Computed values

| Compound | Symmetry | System | Theory | Remark | Result |
|---|---|---|---|---|---|
| CdGa2SiO6 | P-3m1, #164 | Cd_{Ga}^0 defect, 40-atom cell | r2SCAN-L | doubtful | cell spin magnetic moment 0.375 μ_B; maximum local spin moment 0.193 μ_B |
| ordered Sr0.75Ca0.25S | Cmmm, #65 | P_{S} defect (next to 1 Ca and 5 Sr), 1 in 16 | DFT-PBEsol | - | cell spin magnetic moment 1 μ_B |
| CrAsSe | Pca21, #29 | As_{i}^0 defect, 24-atom cell | DFT-r2SCAN | doubtful: the moment doesn't fit the electron count, so bands are partly filled on this k-mesh | cell spin magnetic moment 21.42 μ_B; maximum local spin moment 3.031 μ_B |
| Ag4CdGe2S7 | Cc, #9 | Cl_{S} defect (site 6 of 7), 1 in 14 | DFT-r2SCAN | - | cell spin magnetic moment 1 μ_B; maximum local spin moment 0.209 μ_B |
| calcium monoaluminate (CaAl2O4) | P21/m, #11 | Pt_{Al} defect (site 2 of 2), 6.25% Pt | DFT-r2SCAN | - | cell spin magnetic moment 1 μ_B; maximum local spin moment 0.543 μ_B |
| Li3RhH4 | Cmcm, #63 | Fe_{Rh} defect, 1 in 8 | r2SCAN+rVV10 | - | cell spin magnetic moment 1 μ_B; maximum local spin moment 1.393 μ_B |
| ordered ZnS0.125Se0.875 | R3m, #160 | Vac_{Zn}^0 defect (site 8 of 8), 48-atom cell | DFT-r2SCAN | doubtful: the moment doesn't fit the electron count, so bands are partly filled on this k-mesh | cell spin magnetic moment 0.881 μ_B; maximum local spin moment 0.131 μ_B |
| KNaTeBr6 | P312, #149 | Li_{i}^0 defect, 27-atom cell | DFT-r2SCAN | - | cell spin magnetic moment 1 μ_B; maximum local spin moment 0.150 μ_B |
| Cd2AlBiO6 | R3 | neutral Bi vacancy, 40-atom cell | DFT-PBEsol | - | cell spin magnetic moment 5 μ_B; maximum local spin moment 0.568 μ_B |
| CsFeF4 | Pbcm, #57 | Co_{Fe} defect, 12.5% Co | LDA+U | not the ground state | cell spin magnetic moment 39 μ_B; maximum local spin moment 4.336 μ_B |
| TiSn4S5Se5 | - | Bi_{S} defect (site 1 of 5) in a sheet, 1 in 10 | MS-B86bl | doubtful | cell spin magnetic moment 0.333 μ_B; maximum local spin moment 0.236 μ_B |
| NiAs-type magnesium telluride | - | Ta_{Mg} defect, 1 in 36 | DFT-PBEsol | doubtful: the moment doesn't fit the electron count, so bands are partly filled on this k-mesh | cell spin magnetic moment 2.5 μ_B; maximum local spin moment 1.522 μ_B |